{"compound": "Rb3PaGe2Te6", "space_group": "C2/m, no. 12", "method": "r2SCAN+rVV10", "electrons per atom (filled shells, Rb 4p)": 6.0, "band centre from the valence band top (filled shells, Rb 4p) [eV]": -11.35, "electrons per atom (filled shells, Pa 6d)": 2.9, "electrons per atom (filled shells, Pa 5f)": 1.6, "band centre from the valence band top (filled shells, Pa 5f) [eV]": -0.83, "electrons per atom (filled shells, Ge 4s)": 1.9}
{"compound": "MnZn3", "space_group": "P63/mmc", "method": "r²SCAN", "quadrupole coupling size (Zn) [MHz]": 6.23, "highest NQR line (Zn) [MHz]": 1.80}
{"compound": "ZrRuIrGa", "space_group": "F-43m, no. 216", "method": "HSE", "calculated least direct gap [eV]": 0.33, "calculated band gap with spin-orbit coupling [eV]": 0.22, "calculated least direct gap with spin-orbit coupling [eV]": 0.28}
{"compound": "Ca2Ir2Sn2B", "space_group": "C2/m, no. 12", "method": "r²SCAN", "field gradient Vzz (Ca) [×10²¹ V/m²]": 1.10, "field gradient's asymmetry (Ca)": 0.29, "quadrupole coupling size (Ca) [MHz]": 1.08, "highest NQR line (Ca) [MHz]": 0.230, "field gradient Vzz (Sn) [×10²¹ V/m²]": 15.9, "field gradient's asymmetry (Sn)": 0.72}
{"compound": "NbMo7", "space_group": "P4/mmm", "method": "r²SCAN", "states at the Fermi level per eV per atom of its element (Nb 4d)": 0.31, "states at the Fermi level per eV per atom of its element (Mo 4d)": 0.38}
{"compound": "MgAu2In", "space_group": "Fm-3m, no. 225", "method": "r²SCAN", "plasma frequency [eV]": 8.42, "rms Fermi velocity [×10⁵ m/s]": 14.1, "resistivity times mean free path [×10⁻¹⁶ Ω m²]": 9.87}
{"compound": "NiTeSe", "space_group": "P3m1, no. 156", "method": "r2SCAN+rVV10", "mean Bader charge (Ni) [e]": 0.26, "mean Bader charge (Te) [e]": 0.15, "mean Bader charge (Se) [e]": -0.40}
{"compound": "VCrNiPt", "space_group": "Pmmm", "method": "r²SCAN", "log moment slope with log volume": 2.18, "hydrostatic bulk modulus [GPa]": 178}